DFT results

crystal & case & functional & remark & result \\
\hline
bare Mo(110) & S atom (in C6H5S; bonded to C, and to 3 Mo of the surface) of reacted PhSH (split into C6H5S (on Mo) and H (on Mo)), coverage 0.89 per nm² & PBEsol ΔSCF on r2SCAN+rVV10 geometries & not checked against measurements; other products may be lower & core-level S 2p3/2 binding-energy shift (relative to S bonded to H and C in gaseous PhSH, after adding the adsorbate-free surface's work function) -1.78 eV \\
surface of dried amorphous SiO2, with exposed Si atoms under strain and 1.4 free OH per square nanometre & S atom (in CH3O3S; bonded to 3 O and C) of reacted MeSO3H (split into CH3O3S (on Si) and H (on O)), coverage 0.69 per nm² & PBEsol ΔSCF on r2SCAN+rVV10 geometries & not checked against measurements; one small patch, and a learned potential made the glass; the surface is metastable, as it has a lower form; other products may be lower & S 2p3/2 XPS chemical shift vs. gas-phase CH3SO3H (S bonded to 3 O and C) -0.01 eV \\
Ru(0001), with a quarter layer of O in hcp hollows (2×2) & S atom (in OS; bonded to O, and to 2 Ru of the surface) of reacted SOCl2 (split into OS (on Ru) and 2 × Cl (on Ru)), coverage 0.99 per nm² & RPBE ΔSCF on r2SCAN+rVV10 geometries & not checked against measurements; other products may be lower & shift in sulfur 2p3/2 binding energy, after addition of the substrate's work function before adsorption, from that of sulfur bonded to O and 2 Cl in SOCl2 vapour -6.13 eV \\
clean (110)-oriented RuAl surface & S atom (bonded to 2 H, and to 2 Ru of the surface) of intact adsorbed H2S, coverage 1.00 per nm² & PBEsol ΔSCF on r2SCAN+rVV10 geometries & not checked against measurements; at best metastable, as a reacted form is lower & ΔBE(S 2p3/2) vs. S bonded to 2 H in gas-phase H2S, after adding the work function Φ of the adsorbate-free surface -1.17 eV \\
hydrogen-passivated Si(100)-2×1 surface with a single H on every dimer atom & S atom (in O2S; bonded to 2 O, and to Si of the surface) of reacted SO2 (inserted into a surface Si-Si bond), coverage 0.85 per nm² & r2SCAN ΔSCF on r2SCAN+rVV10 geometries & not checked against measurements; other products may be lower; less sure, as electrons probably drifted into a level that the hole pulls down & ΔBE(S 2p3/2) vs. gas-phase SO2 (reference S bonded to 2 O) -4.75 eV; final-state effect on the S 2p3/2 core-electron binding energy shift from S bonded to 2 O in gaseous SO2 -3.36 eV \\
bare Ir(111) & S atom (bonded to H and C, and to Ir of the surface) of intact adsorbed BuSH, coverage 0.98 per nm² & PBEsol ΔSCF on r2SCAN+rVV10 geometries & not checked against measurements & core-level S 2p3/2 binding-energy shift (relative to S bonded to H and C in gaseous BuSH, after adding the adsorbate-free surface's work function) 0.11 eV \\
bare m-HfO2(001) surface & S atom (in SH; bonded to H, and to Hf of the surface; accepting an H bond from O) of reacted H2S (split into SH (on Hf) and H (on O)), coverage 0.95 per nm² & r2SCAN ΔSCF on r2SCAN+rVV10 geometries & not checked against measurements; the surface is metastable, as it has a lower form; other products may be lower & ΔBE(S 2p3/2) vs. gas-phase H2S (reference S bonded to 2 H) -2.49 eV; S 2p3/2 CLS in the initial-state approximation, relative to S bonded to 2 H in an isolated H2S molecule -0.19 eV; final-state effect on the S 2p3/2 core-electron binding energy shift from S bonded to 2 H in gaseous H2S -2.30 eV \\